At the GGA-PBEsol level, NiPdCo<sub>2</sub>Fe<sub>4</sub> (P4mm) (at 2 GPa) shows a change in volume of -0.887 %.

At the optB88-vdW level, Sr3Rh7Cu2 (R-3m) (at 2.5 GPa) shows a density of states within about 0.4 eV of the Fermi level of 1.159 states/eV per atom.

At the r²SCAN level, GaZnCu<sub>6</sub> (P-6m2) shows a volume of 12.0 Å³ per atom.

According to r2SCAN+rVV10, C<sub>10</sub>H<sub>18</sub>Br<sub>2</sub>N<sub>4</sub>S<sub>2</sub>Sn (P-1) (+1.2% uniaxial strain along [010]) (remark: doubtful: the cells may differ in a second way, such as a distortion that only some of them made, so their differences needn't come from the stated change) has an electron effective mass of 2.45 electron masses.

According to HSE, K2Li2SeTe (P4mm) has a volume of 27.2 Å³ per atom.

At the r2SCAN+D3(BJ) level, Hf2Zr2S5Se3 (Pm) shows a volume of 23.6 Å³ per atom.

At the DFT-LDA level, ZnLiNaTe<sub>2</sub> (I-4m2) (remark: without LO-TO splitting) shows a highest zone-center phonon of 376 cm⁻¹.

According to MACE-MPA-0 (machine-learned potential), Al<sub>2</sub>ScB<sub>6</sub> (P6/mmm) has an elastic constant C44 of 72.53 GPa, a Poisson's ratio (Hill average) of 0.272, a longitudinal speed of sound in a polycrystal of 10.18 km/s, a transverse speed of sound in a polycrystal of 5.695 km/s and an elastic Debye temperature of 915.2 K.

According to r²SCAN, Cu4PdSn (C2) has a density of 9.697 g/cm³, a mean distance to the nearest neighbour of 2.630 Å, a lattice constant a of 8.013 Å, a lattice constant b of 4.688 Å, a lattice constant c of 5.091 Å and a β of the conventional cell of 120.9 °.

At the r²SCAN level, Ti<sub>3</sub>Te<sub>4</sub> (C2/m) (at 1.5 GPa) shows a lattice constant a of 14.29 Å, a lattice constant b of 3.810 Å, a lattice constant c of 7.031 Å, a density of 6.526 g/cm³, a mean distance to the nearest neighbour of 2.743 Å and a shortest distance from Ti to its first shell of neighbours of 2.704 Å.

At the vdW-DF-C09 level, AsO2 (Pmna) (at 1.5 GPa) (remark: doubtful: it relaxed to a cell whose proportions differ from the given one's by over 8%) shows a density of states within about 0.4 eV of the Fermi level of 0.039 states/eV per atom.

At the r²SCAN level, Sn<sub>2</sub>CoMn<sub>3</sub>V<sub>2</sub> (R3m) shows a volume of 13.1 Å³ per atom.

At the GGA-PBEsol level, Al<sub>6</sub>MnSi<sub>2</sub> (P-62m) shows a density of states within about 0.2 eV of the Fermi level of 0.334 states/eV per atom, a shear modulus (Hill average) of 59.11 GPa, a Young's modulus (Hill average) of 149.0 GPa, an elastic constant C11 of 200.0 GPa, an elastic constant C12 of 63.97 GPa and an elastic constant C13 of 72.79 GPa.

At the r²SCAN level, Cu<sub>2</sub>SrO<sub>3</sub> (Cmmm) (-1.5% uniaxial strain along [001]) shows a longest distance from Cu to its first shell of neighbours of 1.968 Å and a mean transverse strain of 0.133 %.

According to r²SCAN, NbHf2SiC4 (P3m1) has a density of states within about 0.2 eV of the Fermi level of 0.408 states/eV per atom.

According to HSEsol, a free-standing 2D crystal of Sn<sub>4</sub>Se<sub>3</sub>Te (on the lattice of Ge4Se3Te) (remark: doubtful: the cells may differ in a second way, such as a distortion that only some of them made, so their differences needn't come from the stated change) has an electron affinity of 3.28 eV.